Pt4Ag in C2/m, no. 12 was studied in GGA-PBEsol, where its calculated bandgap energy equals 0.0 eV.
Within HSE, the NaTl2AlF6(110) surface in Fm-3m, no. 225 (d_slab = 5.9 Å) is found to have a calculated smallest valence-to-conduction band gap at the same k-point of 5.444 eV.
Within r²SCAN, a neutral zinc vacancy defect (site 6 of 8) in Zn8SSe4Te3 in Pm, no. 6 (periodic cell with 32 atoms) is found to have a calculated largest energy gap near the Fermi level of 1.609 eV and a calculated energy gap between occupied and unoccupied states of 0.000 eV.
Within GGA-PBEsol, calcium-site cadmium in CaPd3Au2 in P6/mmm, no. 191 (1 out of 6) (remark: doubtful) is found to have a substitution energy E_sub of 2.6 eV.
YNi2In in P63/mmc was studied in GGA-PBEsol (remark: without LO-TO splitting), where its highest Γ-point phonon frequency equals 210 1/cm.
Within HSE, strontium-site calcium (14-fold site) in Sr5Bi2O2 in P4/mmm, no. 123 (1 out of 20) is found to have a calculated largest energy gap near the Fermi level of 1.223 eV and a calculated energy gap between occupied and unoccupied states of 1.223 eV.
A neutral interstitial nitrogen atom in CaY8 in I4/mmm, no. 139 (27-atom cell, Y-rich growth conditions) was studied in r²SCAN, where its formation energy E_f equals -3.5 eV.
Within HSE, the BaMg2PtAu(100) surface in I4mm, no. 107 (d_slab = 6.6 Å) (remark: doubtful) is found to have a DOS within ~0.2 eV of E_F of 0.230 states/eV per atom.
Fluorine-site oxygen (site 4 of 6) in Ta2AgF12 in P-1, no. 2 (1 out of 24) was studied in SOGGA, where its DOS within ~0.4 eV of E_F equals 0.172 states/eV per atom.
Tin-site antimony (next to 2 Ge, 1 Si and 1 Sn) in Sn3Ge4Si5 in Cm, no. 8 (1 out of 6) was studied in LDA (remark: doubtful: it includes the strain energy of another functional's geometry), where its substitution energy E_sub equals 0.5 eV.
the Zr3FeCu(100) surface in C2/m, no. 12 (d_slab = 3.9 Å) was studied in r2SCAN+rVV10 (remark: doubtful: it includes the strain energy of another functional's geometry), where its γ_surf equals 2.0 J/m².
A sheet of Zr2Sn3Se10 in C2/m, no. 12 (2-layer) was studied in LDA, where its conduction band minimum below the vacuum level equals 5.5 eV.
A neutral La vacancy in La2Ir3Ga in R-3m (24-atom cell) was studied in r²SCAN, where its DOS within ~0.4 eV of E_F equals 0.525 states/eV per atom.
As measured, BN (cubic, F-43m) has an electron affinity of -0.3 eV. Within HSEsol, a sheet of h-BN (2-layer) is found to have a conduction band minimum below the vacuum level of 1.0 eV.
the WMnNi2(100) surface in I4/mmm, no. 139 (d_slab = 3.5 Å) was studied in GGA-PBEsol, where its DOS within ~0.2 eV of E_F equals 1.056 states/eV per atom, its spin polarization around the Fermi energy equals -1.95 % and its largest on-site spin moment equals 3.478 Bohr magnetons.
the Ti4FePd3(110) surface in P4/mmm, no. 123 (d_slab = 10.0 Å) was studied in LDA, where its work function equals 3.9 eV.
As measured, SnS (Pnma) has an ionisation energy of 4.71 eV (single crystal, 300 K, XPS). Within WC, the SnS(001) surface in P212121, no. 19 (d_slab = 19.4 Å) (remark: doubtful: the cells may differ in a second way, such as a distortion that only some of them made, so their differences needn't come from the stated change) is found to have a VBM depth below vacuum of 4.3 eV.
Copper-site nickel in IrCuIn4 in Fmmm, no. 69 (1 out of 4) was studied in r²SCAN, where its DOS within ~0.4 eV of E_F equals 0.463 states/eV per atom.
A neutral chromium vacancy defect in MnCr2WO8 in Cmmm, no. 65 (24-atom simulation cell, with respect to the elemental phases) was studied in AM05 (remark: not the ground state; doubtful: it includes the strain energy of another functional's geometry), where its formation energy E_f equals 4.6 eV.
Ca3Ni2Ga4 in C2/m, no. 12 was studied in PET-OMat-S (machine-learned potential), where its lowest optical-branch frequency at the BZ center (negative for an imaginary mode) equals 52.64 1/cm.
Within GGA-PBEsol, Mo4GaGeC2 in P-6m2, no. 187 is found to have a DOS within ~0.4 eV of E_F of 0.566 states/eV per atom.
Within GGA-PBEsol, GeSi7C7Sn in P3m1, no. 156 is found to have a DOS within ~0.4 eV of E_F of 0.147 states/eV per atom.
The (110) surface of Y4Au5In in P4/mmm (7.5 Å film) was studied in HSE03, where its calculated bandgap energy equals 0.0 eV.
Within r2SCAN+SOC, the LaRh2P2(100) surface in P4/nmm, no. 129 (d_slab = 12.5 Å) is found to have a work function of 3.9 eV.
A neutral scandium self-interstitial in Sc8FeCu2 in C2/m, no. 12 (33-atom simulation cell, with respect to the elemental phases) was studied in LDA (remark: doubtful: it includes the strain energy of another functional's geometry), where its formation energy E_f equals 1.0 eV.
Within GGA-PBEsol, Ni substituting for Au in Sc5Co2Au in Fmmm (1 in 4) is found to have a substitution energy E_sub of 1.1 eV.
Within WC, Zr4Ir4FeCoNi2Al4 in I-42m, no. 121 is found to have a formation energy from the elements of -0.7 eV atom⁻¹.
Experimentally, bulk ZnO (P63mc) has a band gap of 3.2 eV (bulk). the ZnO(001) surface in Pbca, no. 61 (d_slab = 8.4 Å) was studied in r²SCAN, where its calculated smallest valence-to-conduction band gap at the same k-point equals 1.611 eV.
In5NP2As2 in Cm was studied in PBEsol+D3(BJ), where its calculated energy gap between occupied and unoccupied states equals 0.000 eV.
Within GGA-PBEsol, Ca substituting for Np in NpSn3 in P4/mmm (1 in 8) is found to have a lattice parameter a of 4.601 angstrom, a c of 4.544 angstrom, an avg. dopant–NN distance (12 neighbors) of 3.256 angstrom and a lattice volume change on a per-atom basis of 0.872 %.
Within r²SCAN, a neutral Ar interstitial in MgZr2Al in P4/mmm (36-atom cell) is found to have a DOS within ~0.4 eV of E_F of 0.704 states/eV per atom.
Silver-site cadmium in Ag2GaAl4 in R-3m, no. 166 (1 out of 8) was studied in MACE-MPA-0 (machine-learned potential), where its substitution energy E_sub equals 0.5 eV.